Formula, Space group, Case, Method, Remark, Result
low-density a-InGaZnO₄ model with ρ = 5.53 g·cm⁻³, -, "Ga atom (bonded to 5 O at 1.86 to 2.07 Å), defect-free, melt-quenched sample 5", r2SCAN, such values missed their lab check; a learned potential made the glass, ⁷¹Ga quadrupolar coupling constant C_Q -19.1 MHz; EFG tensor asymmetry 0.41
amorphous In-Ga-Zn oxide (In:Ga:Zn = 3:1:2), -, "Ga atom (neighbours O at 1.80, 1.81 and 1.84 Å; nearest metal Zn at 3.02 Å; 2.02 Å from the defect) at an O vacancy (charge +1; the missing O was bonded to 1 In, 1 Ga and 2 Zn; nearest metals Ga at 2.0 Å, Zn at 2.1 Å, Zn at 2.3 Å, In at 2.6 Å and Ga at 3.3 Å)", r2SCAN, not checked against measurements; a learned potential made the glass; this method's Ga and In couplings were 30 to 70% too small in two measured radicals; the isotropic part lacks core polarization; this form is never the stable one in HSE06, a_iso for ⁶⁹Ga 542 MHz; principal value of A(⁶⁹Ga) with the smallest magnitude 507 MHz; intermediate-magnitude ⁶⁹Ga A-tensor principal component 508 MHz; ⁶⁹Ga HFC tensor principal value of greatest magnitude 610 MHz
electron ionization of gaseous MgI(OH) with neutral loss of MgI to leave OH⁺ and 2 free electrons, -, -, PBE0-D3(BJ)//ωB97X-D3(BJ), not checked against measurements, 0 K thermochemical threshold energy 17.30 eV
gas-phase dissociative electron attachment e⁻ + La(OMe)3 → La(OMe)2 + OCH3⁻, -, -, ωB97M-V//ωB97X-D3(BJ), not checked against measurements, 0 K thermochemical threshold energy 3.20 eV
β-Ga2O3, C2/m, "Mo on Ga's site, in its lowest form at each charge", r2SCAN, the supercell may bias an open shell's anisotropy; not checked against measurements, "gradient of formation energy against tensile biaxial strain, (001) plane, charge +2, p-type limit (EF at VBM) -57 meV/%; strain coefficient of the formation energy for uniaxial stress along [100], tension positive, charge state q = +2, EF = VBM 23 meV/%"
surface-hydroxylated m-HfO₂(-111) (2.3 OH_t and 2.3 OH_br per nm²), -, "Hf atom (in C13H17Hf; bonded to 11 C, and to O of the surface) of the adsorbed product of the step O-H* + Hf(MeCp)2Me(OMe) → O-Hf(MeCp)2Me* + MeOH, θ = 0.76 nm⁻²", r2SCAN ΔSCF on r2SCAN+rVV10 geometries, "its lab check passed, but had no case like this; its calibration, in a metal, may not carry over; the product may have lower forms; less sure for a transition metal in a compound", BE(Hf 4f7/2) relative to E_vac of the surface prior to adsorption (single-line experimental calibration) 20.58 eV
pristine (100) surface of TiN, -, "reaction MoCl5 → MoCl4* + Cl* at a full inhibitor layer of butanal (bound by butanal → C4H7O* + ½ H2; 5.6 per nm²), less one molecule per cell,, 1.78 nm² supercell, gas pressure 10 Pa", transition-state theory on rev-vdW-DF2//r2SCAN+rVV10, "not checked against measurements; a product has no bond to the surface, and might desorb; from a constrained structure, not a true saddle; its electronic state is in doubt; the adsorbed precursor is ionized, so this holds only at about one per cell; the product can fall back, so it assumes a further step that takes 1 s; with estimated vibrations", "lg(r_net / s⁻¹) per site, competing pathways excluded, T = 250 °C 0.4; lg(r_net / s⁻¹) per site, competing pathways excluded, T = 400 °C -3.0; lg(r_net / s⁻¹) per site, competing pathways excluded, T = 550 °C -5.1"
reaction Ni(CH2CHCH2)Cp(g) + SiH4(g) → NiSi(s) + CpH(g) + CH3CHCH2(g) + H2(g), -, -, ωB97M-V with measured sublimation enthalpies and rev-vdW-DF2's formation energy of the solid, this method missed its lab check, ΔrH(298 K) -2.74 eV
beta-Si3N4, P63/m, "C on Si's site next to interstitial O, charge -1, spin 1/2, about C1 symmetry, nucleus: N with 3 Si at 1.73 to 1.75 Å, 2.75 Å from the atom with the most spin", r2SCAN on HSE06 geometries, this charge is never the stable one; in a test radical the isotropic part was over 25% off the all-electron value, isotropic ¹⁴N hfcc 3.90 MHz; axial part b of the ¹⁴N hyperfine interaction (A∥ = a_iso + 2b) 1.84 MHz
the gas-phase reaction SiH3(NH2) → SiH2 + NH3, -, -, transition-state theory on ωB97M(2)//PBE0-D3(BJ), not checked against measurements, log10 k_uni (s⁻¹) in the high-pressure limit at 200 °C -21.0; log10 k_uni (s⁻¹) in the high-pressure limit at 300 °C -15.0; log10 k_uni (s⁻¹) in the high-pressure limit at 400 °C -10.8
rutile SnO2, P42/mnm, "Mg on Sn's site, charge +1, spin 3/2, about Cs symmetry, nucleus: Mg with 6 O at 1.96 to 2.22 Å, part of the defect, 2.18 Å from the atom with the most spin", HSE06, "a lower, rearranged state exists; the ground state is unsure; the isotropic part lacks core polarization", ²⁵Mg A-tensor eigenvalue closest to zero 1.58 MHz; intermediate-magnitude principal value of the ²⁵Mg hyperfine tensor 1.60 MHz; ²⁵Mg HFC principal component Aii (largest in magnitude) 1.69 MHz
gaseous Ru(C4H6)(CO)3, -, name: (butadiene)tricarbonylruthenium, PBE0-D3(BJ)//ωB97X-D3(BJ), not checked against measurements, "IP_vert 8.35 eV; IE_ad 7.66 eV; electron affinity (adiabatic, anion rearranged) 0.56 eV; VDE of the anion after isomerisation 2.37 eV"
HF + SiF₃(OSiH₃) → SiF₄ + SiH₃(OH) (in water), -, "purely implicit solvation in pure water, undissociated molecules at 1 M", DLPNO-CCSD(T)/CBS//B3LYP-D4 plus ωB97M-V/SMD solvation, checked against only a few measurements; the continuum hydrates HF too weakly, free energy of reaction ΔGr (T = 25 °C) -10.4 kJ/mol
cubic rhodium, "Fm-3m, cubic", off-center H on the Rh site, r2SCAN, not checked against measurements, ΔEf relative to the most stable H site 1.32 eV
amorphous-phase In₂O₃, -, "H atom (of a hydroxyl; nearest O at 0.993 and 1.74 Å; its O has In at 2.27 Å (which has 4 O), In at 2.32 Å (5 O), In at 2.34 Å (5 O)) at interstitial H (charge -1; as a hydroxyl; nearest metals In at 2.6 Å, In at 2.7 Å, In at 2.8 Å, In at 2.8 Å and In at 3.1 Å)", r2SCAN, "such values missed their lab check, which had only other elements; a learned potential made the glass; it may ionize in a larger cell; metals trap two of the electrons, and in HSE06 such forms are almost never as stable as charge +1; includes a lasting rearrangement of the glass", ²H NMR quadrupolar coupling parameter C_Q 0.212 MHz; EFG tensor asymmetry 0.04
reaction TeO₂Cl₂(g) + e⁻ → TeOCl₂⁻(g) + O(g), -, -, CCSD(T)//ωB97X-D3(BJ), not checked against measurements, 0 K thermochemical threshold energy -0.49 eV